DFT results

| Compound | Space group | System | Functional | Remark | Result |
|---|---|---|---|---|---|
| (0001) face of low quartz (α-SiO2), terminated by geminal silanols at 9.7 per nm² | - | F atom (bonded to B; one of 3 alike) of intact adsorbed BF3, coverage 0.70 per nm² | r²SCAN on r²SCAN+rVV10 geometries | - | Bader atomic charge q(F) in the electronic ground state -0.84 e; Bader charge on core-ionised F, counting the hole's positive charge -0.01 e; Bader electrons gained by the adsorbate upon core-hole creation (overestimates the charge transfer) 0.09; spread of initial-state F 1s binding-energy shifts over like sites (maximum minus minimum) 0.56 eV |
| one N atom replacing one O atom in amorphous In-Ga oxide (In:Ga atomic ratio 2:1) | - | at an O site originally bonded to Ga at 1.83 Å, In at 2.03 Å, In at 2.11 Å | DD-PBE0 | a learned potential made the glass; not checked against measurements, and a related check on crystals missed; one site in one model | reaction energy Er for occupying the vacant O site from ½N2 (charge state going from 0 to -1, electron chemical potential at the CBM, negative if downhill) 0.52 eV; reaction energy Er for occupying the vacant O site from ½N2 (charge state going from +2 to -1, electron chemical potential at the CBM, negative if downhill) 0.24 eV |
| monoclinic hafnium(IV) oxide | P21/c, no. 14 | substitutional P impurity at the O site (P_O), charge 0, spin 1/2, on the O site with 3 Hf at a mean 2.08 Å, about C1 symmetry, nucleus: P with 4 Hf at 2.42 to 2.78 Å and 3 O at 2.59 to 2.76 Å, part of the defect and with the most spin | PBEsol on HSE06 geometries | this charge is never the stable one; the isotropic part lacks core polarization; in a test radical the isotropic part was over 25% off the all-electron value | isotropic component of the phosphorus-31 hyperfine tensor 132 MHz; ³¹P anisotropic hyperfine coupling constant b (A∥ = a + 2b) 219 MHz |
| bare buckled-dimer Si(100), p(2×2) cell, following bromine adsorption to 13.5 × 10¹⁴ cm⁻² | - | 1.18 nm² cell | r²SCAN+rVV10 | a rebuilt layer, which a real surface needn't reach | mean net atomic charge (Bader) before modification, surface Si that gains 1 added Br neighbours -0.17 e; mean QTAIM (Bader) atomic charge of surface Si in the modified surface, 1 added Br attached 0.55 e; avg. Si-Si back bond length, surface before modification, intact bonds, surface Si with 1 added Br 2.355 Å; final mean length of surviving Si–Si back bonds at surface Si coordinated by 1 added Br 2.355 Å |
| Ru(0001) surface with a 1/4 ML p(2×2) oxygen adlayer in hcp hollow sites | - | C atom (bonded to 3 H and Si; one of 2 alike) of intact adsorbed SiMe2(NMe2)2, coverage 0.99 per nm² | PBEsol ΔSCF on r²SCAN+rVV10 geometries | its lab check passed, but had no case like this; the hole is probably overscreened in this small cell; a charge-transfer final state, so the main line may lie higher | C 1s binding energy (referenced to the Fermi level, calibrated to one measured line) 284.95 eV |
| SiH3Cl(ads) → SiH3(ads) + Cl(ads) on tetragonal MoSi2(112) (Si termination, Si precoverage 16.9 nm⁻²) | - | 1.24 nm² cell | RPBE//rev-vdW-DF2 | the surface itself rearranges; the layer rearranges into a lower form than its reference; the layer has a lower arrangement that the search missed; counts from the reactant's rearranged layer; the reactant is unbound in this method, so this means little | activation energy from the adsorbed reactant 0.77 eV |
| β-Si3N4(0001) surface with 6.0 NH2 and 6.0 NH groups per nm² | - | surface N atom (bonded to 2 H and Si, and to Sn of the adsorbate; donating 2 H bonds to N; 0.1 Å below the adsorbate-free surface's top heavy atom) beside intact adsorbed SnCl4, coverage 0.67 per nm² | r²SCAN+rVV10 | - | minimum N–H bond length 1.03 Å; maximum bond distance r_max(N–H) 1.05 Å; nitrogen–silicon bond length 1.81 Å; N–Sn bond length to the adsorbate 2.15 Å; minimum d(H···A) for hydrogen bonds donated to N 1.81 Å |
| ligand-exchange equilibrium [VO2F(OH)]⁻ + HF ⇌ [VO2F2]⁻ + H2O in water | - | - | PBE0-D3(BJ)/SMD//B3LYP-D4 with no outer waters | not checked against measurements, and ωB97M-V/SMD's mean absolute error on binding constants is 8.1 log units | log Keq at 25 °C 6.3 |
| the gas-phase protolysis SiHCl3 + HCOOH → SiHCl2OCHO + HCl | - | - | r²SCAN-D4//ωB97X-D3(BJ) | the same calculation in ωB97M-V missed its lab check on activation energies | ΔH‡(298 K) relative to separated reactants on the singlet surface 55.8 kJ mol⁻¹ |
| Si–O bond-breaking step in the wet etching of SiO2 (modeled by the Si(OSiH3)(OH)2-OSiH3 cluster) by aqueous HF with acetic acid | - | 3 further explicit waters, etchant at 1 mol/L, its parts already together, associative path | r²SCAN-D4/SMD//B3LYP-D4 | this method missed its lab check; in ωB97M-V/SMD it lies below a neighboring minimum, so is no barrier from that side | G(TS2) − G(separated reactants) for H transfer at 25 °C 30.4 kJ mol⁻¹; relative Gibbs energy of TS3 (Si-O scission, 25 °C, separated reactants = 0) 34.6 kJ mol⁻¹ |
| amorphous oxide of In and Ga in the atomic ratio 1:1 | - | O atom (bonded to 1 In and 2 Ga; 3.33 Å from the defect) at an O vacancy (charge 0; the missing O was bonded to 1 In and 2 Ga; nearest metals Ga at 1.7 Å, Ga at 1.7 Å, In at 2.5 Å, In at 2.9 Å and Ga at 3.2 Å) | DFT-r2SCAN | not checked against measurements; a learned potential made the glass; with the core hole its sign may differ | initial-state O 1s core-level binding energy shift relative to the O average in the defect-free film -0.53 eV; O 1s binding energy shift in the initial-state approximation, relative to the same atom without the defect -0.11 eV |
| vapor-phase conversion of Zn(CH3)2 and SiH2Cl2 into Zn(CH3)Cl and SiH2ClCH3 by exchange of ligands | - | - | ωB97X-D3(BJ) | - | reaction entropy change ΔS at 298 K and a pressure of 1 bar -2.5 J/(mol K); ZPE contribution to the enthalpy of reaction 3.4 kJ mol⁻¹ |
| gaseous Ta(NMe2)5 | - | name: pentakis(dimethylamido)tantalum (PDMAT) | ωB97M-V//ωB97X-D3(BJ) | - | change in cation energy upon geometry optimization from the neutral structure -0.85 eV |
| YNiIn2 | Cmcm | r2SCAN structure, axes a < c < b | r²SCAN with spin–orbit coupling + Boltzmann transport with a constant mean free path | the same calculation in r2SCAN missed its lab check | apparent carrier conc. n_Hall at 295 K (from magnitude of avg. RH) 1.72 ×10²² cm⁻³; 295 K Hall mobility per nm of MFP 1.86 cm²/(V s) |
| GaN with 8.33% cation-site Y doping in the layered-hexagonal (h-BN-type) phase, layers held planar | - | clamped to the wurtzite phase's (0001) plane at +1% biaxial strain, one quasi-random Ga44Y4N48 cell | DFT-r2SCAN | not checked against measurements | cell parameter a 3.271 Å; c-axis lattice parameter 5.044 Å |
| gaseous Ta(O)H2⁻ | - | singlet, anion of: dihydridooxotantalum | B2GP-PLYP-D3(BJ)//ωB97X-D3(BJ) | a ground state's spin is unsure | electronic energy of the triplet state with respect to the singlet state 0.05 eV |
| the reaction C2H4* → CH2CH* + H* on N-terminated ε-TaN(10-11) | - | - | rev-vdW-DF2 | - | dTS(C-H), breaking bond 1.40 Å; abs(ν_imag) at the TS, rigid slab 602 cm^-1; net Bader charge on the adsorbate in the activated complex -0.92 e; zero-point energy correction to the forward activation energy -0.11 eV |
| underdense amorphous InGaZnO4 of density 5.53 g/cm³ | - | O atom (bonded to 3 In and 1 Ga; 3.90 Å from the defect) at an O vacancy (charge +2; the missing O was bonded to 3 In and 1 Ga; nearest metals Ga at 2.1 Å, In at 2.3 Å, In at 2.6 Å, In at 2.6 Å and Ga at 3.3 Å) | DFT-r2SCAN | such values missed their lab check; a learned potential made the glass; includes a lasting rearrangement of the glass; the sign means little, as η is near 1 | NQCC C_Q for ¹⁷O -2.05 MHz; ηQ 0.92 |
| amorphous Al2O3 surface with an OH density of 7.2 nm⁻² | - | reaction [C8H17S]* + MoO2Cl2 → Cl* + [C8H17S]MoO2Cl at a full inhibitor layer of 1-octanethiol (bound by OctSH + OH* → C8H17S* + H2O; 4.5 per nm²), 1.11 nm² cell, gas at 10 Pa | transition-state theory on r²SCAN+rVV10 | not checked against measurements; one patch of a glass that a learned potential made; the slab has a lower form; with estimated vibrations | Arrhenius activation energy for product desorption into the gas phase at 400 °C 1.05 eV; log10 of the prefactor of desorption of the gaseous product in s⁻¹ at 400 °C 19.5; log10 of the desorption rate constant of the gaseous product in s⁻¹ at 400 °C 11.6 |
| Ga(OH)2(H2O)-OZn(OH)(H2O)2 + HCl reaction in water (Ga-O cleavage, cluster model of In, Ga, Zn or Sn oxide, e.g. IGZO, ITO) | - | 3 further explicit waters, etchant at 1 mol/L, its parts already together, a path on which the metal first binds the new group | r²SCAN-D4/SMD//B3LYP-D4 | this method missed its lab check; includes the metal's uptake of water; the metal may hold too few waters; forms with a further bridge, which can be much lower, were left out | ΔG of the reactant complex vs. separated reactants (25 °C) -59.5 kJ mol⁻¹; Gibbs energy of activation Δ‡G for TS1 measured from the isolated reactants (formation of the Ga-Cl bond, 25 °C) -31.3 kJ mol⁻¹; ΔG of the intermediate vs. separated reactants (bond intact, new ligand other than H2O on the metal, 25 °C) -51.0 kJ mol⁻¹; free energy of the second transition state (Ga–O bond breaking) relative to the isolated reactants at 25 °C -21.9 kJ mol⁻¹; ΔG of the product complex vs. separated reactants (25 °C) -25.9 kJ mol⁻¹ |
| PdIn | Pm-3m | - | RPBE + Boltzmann transport with electron-phonon scattering | the same calculation in r2SCAN missed its lab check | ρph(295 K) 18.9 μΩ·cm; electron mean free path λ at 295 K, from the ρλ product and the phonon-limited resistivity 4.82 nm |
| isolated Cu adatom on one Ru layer pseudomorphic with Ir(111) | - | - | r²SCAN+rVV10 | the program warned about an electronic state; the added element's arrangement is assumed | shortest distance to an Ru atom at the transition state of the lowest-barrier hop 2.41 Å; adatom height at the transition state of the easiest hop, relative to the clean surface's outermost atom 1.93 Å; Bader charge in the transition state (TS) of the easiest hop 0.09 e; magnitude of the Hirshfeld atomic spin population N↑ − N↓ of the adatom at the easiest hop's saddle point 0.00 Bohr magnetons |
| Co/Si-terminated CoSi(100) slab with H substituted for one of its top-layer Si atoms | - | H sits at the side of the vacancy, whose formation is included | r²SCAN+rVV10 on rescaled rev-vdW-DF2 geometries | the same calculation in rev-vdW-DF2 missed its lab check on pure metals; the slab may have a lower magnetic state; run without spin, though it may be magnetic | energy of the impurity at this site relative to the same kind of site 4.4 Å deep (negative means more stable here) -0.37 eV |
| clean copper (111) surface | - | H2O adsorbed on a full inhibitor layer of pyrrole (bound by pyrrole → C4H4N* + ½ H2; 4.0 per nm²), 1.48 nm² cell | r²SCAN+rVV10 | includes a rearrangement of the surface | shortest oxygen–copper distance, from the molecule to the surface 2.10 Å; shortest hydrogen–nitrogen distance, from the molecule to the surface 1.66 Å; maximum O-H bond elongation upon adsorption 5 %; Bader charge of the adsorbate -0.01 e |
| amorphous WO3 with 4.1 OH/nm² (model of the native oxide on W) | - | reaction O-H* + HfCpCl3 → O-HfCl3* + CpH (HfCpCl3 = trichloro(cyclopentadienyl)hafnium), 1.46 nm² cell, gas at 10 Pa | transition-state theory on HSE06-D3(BJ)//r²SCAN+rVV10 | r2SCAN+rVV10 missed its lab check on sticking probabilities; one patch of a glass that a learned potential made; with estimated vibrations | log10 of the surface reaction rate constant relative to the adsorbed state, k in s⁻¹, T = 250 °C 3.4 |
| gaseous GeH3Cl | - | - | ωB97X-D3(BJ) | - | μ 2.04 D |
| gas-phase reaction GaH2Ph → GaH + C6H6 | - | - | PBE0-D3(BJ) | not checked against measurements | ΔH_rxn at 298 K 63.8 kJ mol⁻¹; molar reaction entropy Δ_rS_m at 298 K and 1 bar 121 J/(mol K) |
| amorphous oxide of In and Zn in the atomic ratio 1:2 | - | O atom (neighbours Zn at 2.00 Å (which has 4 O), Zn at 2.03 Å (5 O), Zn at 2.04 Å (4 O), In at 2.19 Å (5 O); 2.38 Å from the defect) with the most spin in its sphere at interstitial H (charge 0; as H on metal; nearest metals Zn at 1.7 Å, Zn at 1.8 Å, Zn at 2.5 Å, Zn at 3.1 Å and In at 3.3 Å) | DFT-r2SCAN | a learned potential made the glass; the structure isn't a minimum in HSE06; this form is never the stable one in HSE06 | ¹⁷O isotropic hyperfine coupling constant -30.0 MHz; ¹⁷O HFC tensor principal value of least magnitude -1.0 MHz; principal ¹⁷O hyperfine coupling constant of intermediate magnitude -1.0 MHz; principal ¹⁷O HFCC (largest in magnitude) -87.0 MHz |
| diamond (C) | - | Mn on a lattice site, -1 charge state, 1 × 10²⁰ defects per cm³, at 300 K within the relaxation time approximation, excluding scattering by free carriers | HSE06 (partly with r²SCAN force constants) + T-matrix and Boltzmann transport | the same calculation in r2SCAN missed its lab check on dopants that give free carriers; from a small supercell, whose images affect the defect strongly | frequency below which phonons contribute 50% of κL 5.3 THz; phonon mean free path at 50% cumulative thermal conductivity 1400 nm |
| CrF4 + F channel of gas-phase CrF5 dissociation | - | - | B2GP-PLYP-D3(BJ)//ωB97X-D3(BJ) | not checked against measurements | D_0 1.56 eV |
| bilayer α-In2Se3 with oppositely polarized layers (tetrahedral sides inward) in AcBbA BcCaB registry | - | under a vertical pressure of 0.5 GPa, sites lettered from the bottom, anions in capitals | HSE06 on r²SCAN+rVV10 geometries | not checked against measurements; a layer's own planes slip at some shifts, so it may keep its form only by symmetry | valence band maximum at 0.30 of the way from Γ to M relative to the upper vacuum level -6.964 eV; layer 1 contribution to the VBM (layers counted from the bottom) 46 %; layer 2 contribution to the VBM (layers counted from the bottom) 55 %; conduction band minimum at Γ relative to the top vacuum level -5.681 eV; CBM weight on layer 1 from the bottom 48 %; CBM weight on layer 2 from the bottom 52 % |
| [Cd(C3H4N2)(H2O)5]²⁺ complex in water | - | octahedral, singlet, ligand bound by 1 ring N, protonated at ring N; ligand, in any protonation state: pyrazole | B3LYP-D4/C-PCM with no outer waters | - | r(Cd–N_ring) 2.259 Å; shortest Cd–O(water) distance 2.335 Å; longest Cd–water bond distance 2.406 Å |